Calculated properties

According to HISS, the (11-20) face of Sn4SbP2 (space group R-3m) (10.2 Å film) (remark: doubtful: it includes the strain energy of another functional's geometry) has a surface energy γ of 0.38 J m-2.
According to LDA, Sc5Bi3O4S8 (space group Imm2) (remark: doubtful: it includes the strain energy of another functional's geometry) has an enthalpy of mixing ΔH_mix from the P4/nmm end members Bi2OS2 and Sc2OS2 of 71.06 meV atom⁻¹.
According to r²SCAN+D3(BJ)-ATM, a neutral O vacancy in BaIrSbO6 (space group P312) (27-atom cell) has a calculated widest DOS gap near the Fermi level EF of 0.861 eV and a calculated energy gap between occupied and unoccupied states of 0.000 eV.
According to MACE-MPA-0+D3(BJ) (machine-learned potential), BeCdSe2 (space group Pna2_1) has a volume of 22.0 Å^3/atom.
According to EAM (force field), the (110) face of L10 NiFe (8.7 Å film) has a surface energy γ of 1.70 J m-2.
According to HSEsol, a film, in (110) orientation, of Hf4C3N (about 11 Å thick ({100} on the underlying cubic axes), with O for the outermost C) has a calculated band-gap energy of 0.00 eV.
At the HSE06 level, the (11-20) face of Ni3AuSn6 (space group R-3m) (8.5 Å film) shows a density of states within about 0.2 eV of the Fermi energy of 0.324 states/eV per atom.
At the r2SCAN level, MnNiSn (space group F-43m) shows a density of states within about 0.4 eV of the Fermi energy of 0.570 states/eV per atom, a DOS spin polarization near EF of -9.96 % and a highest spin moment of any atom of 3.769 μ_B.
At the PBEsol level, the neutral V_{P} defect (next to 4 Ga) in In3Ga5P2Sb6 (space group Pmm2) (32-atom cell, from the pure elements) shows an energy of formation of 1.95 eV.
At the r2SCAN level, a neutral N interstitial in VNi3Se4 (space group P-43m) (32-atom cell) shows a largest displacement magnitude among host-lattice atoms of 0.424 angstrom.
According to r2SCAN, the Pd_{Co} defect (next to 6 Co, 1 Mg and 7 Ti) in MgTi3Co4 (space group R-3m) (1 in 16) has a substitution energy E_sub of -0.33 eV.
At the MACE-MPA-0+D3(BJ) (machine-learned potential) level, the neutral V_{Hf} defect (site 1 of 4) in Hf4ZrSSe9 (space group P3m1) (45-atom cell, from the pure elements) shows an energy of formation of 7.30 eV.